Calculated properties

According to r²SCAN + spin-orbit coupling, electrons in NbFeSb (space group F-43m) (remark: The undoped crystal's own electrons and holes change the coefficient by 10 μV/K or more up to 10¹⁸ per cm³ at 600 K and up to 10¹⁹ at 900 K, and the second set's often at heavier doping and lower temperature too. Those values hang on the gap, and on giving electrons and holes the same relaxation time. HSE06 gives these bands a gap of 1.25 eV) has a thermopower S with 1e+18 carriers/cm³ at 600 K of -539 μV K⁻¹, a thermopower S with 1e+19 carriers/cm³ at 600 K of -353 μV K⁻¹, a thermopower S with 1e+20 carriers/cm³ at 600 K of -171 μV K⁻¹ and a thermopower S with 1e+21 carriers/cm³ at 600 K of -51 μV K⁻¹.
According to r²SCAN+rVV10, RhSbS4 (space group C2/m) (T/K = 600) has a 100 × F_cubic/F_harmonic at classical thermal displacements of 19, a 4ph percentage of the scattering rate of heat-carrying modes of 7 and a coherences' conductivity κC as a percentage of total lattice thermal conductivity of 1.
At the DFT (r2SCAN) level, DyPtAs (space group P63/mmc) shows a mean on-site interatomic force constant (IFC) for Dy of 87 N/m, a mean on-site interatomic force constant (IFC) for Pt of 124 N/m and a mean on-site interatomic force constant (IFC) for As of 158 N/m.
At the r²SCAN + spin-orbit coupling level, ordered Hg0.75Cd0.25Te (space group Pmn21) (remark: The undoped crystal's own electrons and holes change the coefficient by 10 μV/K or more up to 10¹⁹ per cm³ at 300 K, up to 10¹⁹ at 600 K and up to 10²⁰ at 900 K, and the second set's often at heavier doping and lower temperature too. Those values, of which some even have their sign reversed, hang on the gap, and on giving electrons and holes the same relaxation time. r2SCAN can close a real gap) shows a ratio of c-axis electrical conductivity to relaxation time at 300 K without doping of 0.42 ×10¹⁸ per Ω m s, a ratio of c-axis electrical conductivity to relaxation time at 600 K without doping of 1.3 ×10¹⁸ per Ω m s and a ratio of c-axis electrical conductivity to relaxation time at 900 K without doping of 2.5 ×10¹⁸ per Ω m s.
According to r²SCAN and r²SCAN+rVV10, BaErCuSe3 (space group Cmcm) has an ε_inf of 6.79, an ionic contribution to the dielectric constant of 7.54, an index of refraction of 2.61, a birefringence of 0.159, a R (below Eg) of 0.198 and an electronic polarizability of 23.6 Å³ per formula unit.
According to DFT (r2SCAN), AgInSiS4 (space group I-4) has a centre wavenumber of the strongest Raman band of 278 cm^-1, a percent area of the most intense Raman band of 58, an absolute Raman efficiency of the dominant peak of 2400 ×10⁻⁹ per cm per sr, a spectrally integrated Raman efficiency (all bands) of 4200 ×10⁻⁹ per cm per sr and an average electronic contribution to the dielectric constant of 5.41.
At the DFT (r2SCAN) level, Hf3Ni2Si3 (space group Cmcm) shows a direction-averaged coefficient of linear thermal expansion (CLTE) at 300 K of 8.0 ppm/K, an average linear thermal expansion coefficient between 300 and 1000 K of 8.7 ppm/K, an αL (full QHA, 300 K) of 8.3 ppm/K, an electronic thermal expansion coefficient αel of 0.1 ppm/K, a mean Gruneisen coefficient γ(300 K) of 1.70 and a rate of pressure rise with temperature at constant volume at 300 K of 4.2 MPa/K.
At the DFT (r2SCAN) level, fcc Ni (T/K = 300) shows a phonon frequency at which cumulative κ_lat reaches 50% of the total of 173 cm^-1 and a phonon frequency at which cumulative κ_lat reaches 90% of the total of 234 cm^-1.